Simulation summary

H2O2 + SiH(GeH3)2(SiH3) → H2O + Si(OH)(GeH3)2(SiH3) (in water), in pure water, 1 M undissociated molecules, continuum solvation only
functional: PBE0-D3(BJ)/SMD//B3LYP-D4
remark: checked against only a few measurements
Gibbs energy of reaction at 25 °C: -388.6 kJ/mol

(001)-oriented rock-salt SrO/BaO superlattice, 3 and 1 cation planes in turn, stress-free, space group P4/mmm, pseudocubic axes a ≤ b, single domain at 0 K and fixed strain
functional: LDA
remark: not checked against measurements
permittivity between fields of ±1 MV/cm (normal to the layers): 72.8
polarization induced by 1 MV/cm (normal to the layers): 6.36 μC/cm²
energy density stored at 1 MV/cm (normal to the layers): 1.94 J/cm³

CH3CH(CH3)CH3/Al3Ta(110) (Al-terminated)
functional: RPBE//rev-vdW-DF2
remark: the same calculation in rev-vdW-DF2 missed its lab check
adsorption energy (negative if bound): 0.16 eV
formation energy (against CH4(g) and H2(g)): 2.53 eV

indium gallium oxide (amorphous, 3 In per 1 Ga), In atom (bonded to 6 O; 2.87 Å from the defect) at interstitial H (charge -1; as H on metal; nearest metals Ga at 1.7 Å, In at 1.7 Å, Ga at 2.6 Å, In at 2.9 Å and In at 3.4 Å)
functional: r²SCAN
remark: not checked against measurements; a learned potential made the glass; usually not the lowest form at this charge; includes a lasting rearrangement of the glass; without the cell's charged background, about 0.2 eV higher per unit of positive charge; with the core hole its sign may differ
initial-state In 1s binding-energy shift (relative to its element's mean in the defect-free film): -0.24 eV
initial-state In 1s binding-energy shift (relative to the same atom without the defect): -0.09 eV

SiH4 adsorbed on 4H-SiC(0001) with monolayer OH termination of the top Si atoms, non-dissociative adsorption, θ = 1.02 nm⁻²
functional: RPA+rSE@PBEsol//r2SCAN+rVV10
remark: not checked against measurements; an idealized termination
adsorption energy (negative if bound): -0.18 eV

(31-43) TB in h.c.p. Ti
functional: GGA-PBEsol
remark: not checked against measurements; may depend on the cell's size; the boundary is a wide layer
work of separation: 3.81 J/m²

CH2CHCHCH2 on Mo(110)
functional: optB88-vdW//rev-vdW-DF2
remark: the same calculation in rev-vdW-DF2 missed its lab check
adsorption energy (negative if bound): -2.67 eV
formation energy (against CH4(g) and H2(g)): 2.03 eV

gas-phase dissociation ZrCl3(StBu) → ZrCl3 + StBu
functional: r2SCAN-D4//ωB97X-D3(BJ)
remark: not checked against measurements
bond dissociation energy at 0 K: 3.61 eV

the aqueous cleavage of the Si-O bond of Si(OSiH3)2Cl-OSiH3 (a cluster model of SiO2) by water (helped by H3PO4), 3 further explicit waters, etchant at 1 mol/L, associative path
functional: r2SCAN-D4/SMD//B3LYP-D4
remark: this method missed its lab check
Gibbs energy of the reactant complex relative to the separated reactants (25 °C): 30.6 kJ/mol
Gibbs energy of the first transition state relative to the separated reactants (Si-O forms, 25 °C): 52.3 kJ/mol
Gibbs energy of the second transition state relative to the separated reactants (H transfer, 25 °C): 70.3 kJ/mol
Gibbs energy of the second intermediate relative to the separated reactants (adduct, 25 °C): 59.0 kJ/mol
Gibbs energy of the third intermediate relative to the separated reactants (adduct, 25 °C): 52.9 kJ/mol
Gibbs energy of the product complex relative to the separated reactants (25 °C): 42.1 kJ/mol

single Cu adatom on Cu(111) under 3% biaxial compressive strain
functional: transition-state theory on PBEsol with r2SCAN+rVV10's prefactor
remark: not checked against measurements; only a scale, as the barrier is under 3 kT
rate per path of hopping in the easiest direction (25 °C): 3.8e+11 s⁻¹
rate per path of hopping in the easiest direction (100 °C): 5.2e+11 s⁻¹
rate per path of hopping in the easiest direction (250 °C): 7.6e+11 s⁻¹
rate per path of hopping in the easiest direction (400 °C): 9.3e+11 s⁻¹

gas-phase oxidative addition MoHCp(CO)2 + NH3 → MoH2(NH2)Cp(CO)2
functional: r2SCAN-D4//ωB97X-D3(BJ)
remark: the same calculation in ωB97M-V missed its lab check on activation energies
activation enthalpy at 298 K (from separated reactants, singlet path): 6.3 kJ/mol

NiAl [Pm-3m], (6 -1 1) surface, unreconstructed, vicinal to Al-ended (100), third lowest-energy edge termination in PBEsol at midway chemical potentials, whose least coordinated atom is Al with 4 neighbours, with 1 more Al atom per period than the crystal and its terraces would have
functional: GGA-PBEsol
remark: not checked against measurements
surface energy (chemical potentials midway between the pure elements' limits): 2.52 J/m²

reaction NClBr(g) → NBr(g) + Cl(g)
functional: PBE0-D3(BJ)//ωB97X-D3(BJ)
remark: not checked against measurements
bond dissociation energy at 0 K: 2.13 eV

clean a-Al2O3, reaction Al* + 3 CF3COOH(g) → Al vacancy holding 3 H + Al(CF3COO)3(g) at a top Al atom (originally bonded to 3 O), periodic surface cell, 1.11 nm² in area
functional: HSE06-D3(BJ)//r2SCAN+rVV10
remark: r2SCAN+rVV10 missed its lab check on which materials etch; one patch of a glass that a learned potential made
overall reaction energy per atom removed: -2.50 eV

HBr-treated bixbyite In2O3(111) (bare before treatment, 1.7 HBr/nm² adsorbed), periodic surface cell, 1.78 nm² in area
functional: HSE06//r2SCAN+rVV10
highest occupied level of the slab's upper half (relative to vacuum): -7.55 eV
lowest unoccupied level of the slab's upper half (relative to vacuum): -4.72 eV

isolated neutral P–Pb diatomic system, most stable electronic state found, E = 0 for the dissociated atoms
functional: scalar-relativistic PBE0
remark: not checked against measurements
interaction energy (0.3 Å apart): 7291.3 eV
interaction energy (0.35 Å apart): 4929.2 eV
interaction energy (0.4 Å apart): 3441.7 eV
interaction energy (0.45 Å apart): 2455.8 eV
interaction energy (0.5 Å apart): 1791.5 eV
interaction energy (0.6 Å apart): 1017.6 eV

amorphous-phase Ga2O3, Ga atom (bonded to 4 O; 3.48 Å from the defect) at interstitial H (charge -1; as H on metal; nearest metals Ga at 1.6 Å, Ga at 1.7 Å, Ga at 2.5 Å, Ga at 2.6 Å and Ga at 3.2 Å)
functional: r²SCAN
remark: not checked against measurements; a learned potential made the glass; usually not the lowest form at this charge; without the cell's charged background, about 0.2 eV higher per unit of positive charge; with the core hole its sign may differ
initial-state Ga 1s binding-energy shift (relative to its element's mean in the defect-free film): 0.28 eV
initial-state Ga 1s binding-energy shift (relative to the same atom without the defect): -0.30 eV

B(CH3)3 + Si2H6 → CH3B(CH3)SiH3 + SiH3CH3 (silylation, gas phase)
functional: transition-state theory with Eckart tunneling on r2SCAN-D4//ωB97X-D3(BJ)
remark: not checked against measurements
log10 of the rate constant in cm³ molecule⁻¹ s⁻¹ (100 °C, high-pressure limit): -38.3
log10 of the rate constant in cm³ molecule⁻¹ s⁻¹ (200 °C, high-pressure limit): -33.4
log10 of the rate constant in cm³ molecule⁻¹ s⁻¹ (300 °C, high-pressure limit): -30.1
log10 of the rate constant in cm³ molecule⁻¹ s⁻¹ (400 °C, high-pressure limit): -27.8

the gas-phase dissociative electron attachment e⁻ + AsCl2(NHMe) → AsCl2 + NHMe⁻
functional: r2SCAN-D4//ωB97X-D3(BJ)
remark: not checked against measurements
thermochemical threshold energy at 0 K: 2.31 eV

aqueous-phase reaction [Cu(NH3)4(H2O)2]²⁺ + NH3 → [Cu(NH3)5]²⁺ + 2 H2O
functional: r2SCAN-D4/SMD//B3LYP-D4 with no outer waters
remark: the same calculation in ωB97M-V/SMD missed its lab check; the method's mean absolute error on like measurements is 8.8 log units
log10 of the binding constant at 25 °C: 2.7

Si–Si bond rupture in aqueous medium with F⁻ as the etching species (silicon represented by the cluster Si(SiH3)2(OH)–SiH3), 4 added explicit waters, c(etchant) = 1 mol/L, along the associative path
functional: ωB97M-V/C-PCM//B3LYP-D4
remark: this method missed its lab check
Gibbs energy barrier at 25 °C (largest rise from the reactants or any minimum reached first): 59.0 kJ/mol
log10 of the Eyring rate per bond in s⁻¹ (25 °C, 1 mol/L of etchant): 2.5

the reaction Si2H6* → SiH3SiH2* + H* on Si-terminated tetragonal MoSi2(112) precovered with 19.4 Mo per nm², 1.24 nm² cell
functional: rev-vdW-DF2
remark: this method missed its lab check on clean surfaces' barriers; the surface itself rearranges; the layer rearranges into a lower form than its reference; an adsorbed state may be short-lived; it may split as it lands; only an estimate, as no saddle converged
activation barrier from the adsorbed reactant: 0.07 eV

amorphous In-Ga-Zn oxide (In:Ga:Zn = 3:1:2), O atom (bonded to 3 In and 1 Ga; 3.64 Å from the defect) at an O vacancy (charge 0; the missing O was bonded to 2 In and 1 Ga; nearest metals In at 1.5 Å, In at 1.6 Å, Ga at 2.9 Å, Ga at 3.1 Å and In at 3.4 Å)
functional: r²SCAN
remark: such values missed their lab check; a learned potential made the glass; it may ionize in a larger cell; includes a lasting rearrangement of the glass
quadrupole coupling C_Q of ¹⁷O: 2.47 MHz
field-gradient asymmetry η: 0.87

antipolar orthorhombic (Pbca) Hf0.5Zr0.5O2 with Ge on 6.25% of the cation sites and uncompensated vacancies on 3.12% of the O sites, stress-free, one quasi-random Hf15Zr15Ge2O62 cell
functional: HSE06 on r2SCAN+rVV10 geometries
remark: not checked against measurements
energy relative to the polar Pca21 phase: -1.7 meV per formula unit